DFT results

Task: estimate the r2SCAN+rVV10 result for Ba4Ag2As2SeS (P-3m1).
Answer: bulk modulus 49 GPa

Q: What does r²SCAN give for monoclinic Cs20Li2Cu8GeNb8MoTe40 (C2)?
A: The bulk modulus is 13 GPa.

Task: estimate the r2SCAN+rVV10 result for Th13O14Te12 (P-3m1).
Answer: bulk modulus 42 GPa

Task: estimate the r²SCAN result for tetragonal TaGeSi (P4/nmm).
Answer: bulk modulus 170 GPa

Q: What does r²SCAN give for dhcp Au?
A: The bulk modulus is 154 GPa.
Measurements on Au (fcc, Fm-3m) find a bulk modulus of 180 GPa.

Task: estimate the r²SCAN result for tetragonal LaB2C2 (P4/mbm).
Answer: bulk modulus 169 GPa

Task: estimate the r2SCAN+rVV10 result for K7In7Al2S16 (P1).
Answer: bulk modulus 28 GPa

Task: estimate the r2SCAN+rVV10 result for Ti13Se10S16 (P-3m1).
Answer: bulk modulus 40 GPa

Q: What does r²SCAN give for rhombohedral Yb3Cd2As2Se2 (R-3m)?
A: The bulk modulus is 56 GPa.

Q: What does r²SCAN give for monoclinic Y9Co8Ga2Al5 (Pm)?
A: The bulk modulus is 74 GPa.

Task: estimate the r²SCAN result for tetragonal PaPt5Si (P4/mmm).
Answer: bulk modulus 220 GPa

Q: What does r²SCAN give for monoclinic CsRuIr2As3 (C2)?
A: The bulk modulus is 40 GPa.

Task: estimate the r2SCAN+rVV10 result for triclinic In31MoSe40S8 (P1).
Answer: bulk modulus 38 GPa

Task: estimate the r2SCAN+rVV10 result for trigonal Cr2ZrTe4 (P-3m1).
Answer: bulk modulus 42 GPa

Q: What does r²SCAN give for trigonal MgV2O6 (P-31m)?
A: The bulk modulus is 149 GPa.

Q: What does r2SCAN+rVV10 give for orthorhombic MoTe2O7 (Pmn2_1)?
A: The bulk modulus is 31 GPa.